CBr₄ (carbon tetrabromide) (C2/c) (8 GPa) was studied in HSE06+D3, where its lattice constant a equals 10.28 Å, its lattice constant b equals 4.890 Å, its lattice constant c equals 9.637 Å, its density equals 5.128 g/cm³ and its mean distance to the nearest neighbour equals 1.911 Å.
C11b Cr₂Al was studied in r2SCAN+rVV10, where its volume equals 12.2 Å³ per atom.